Ta5Si3C (P63/mcm) by DFT-r2SCAN => magnetic moment 0.00 μB/atom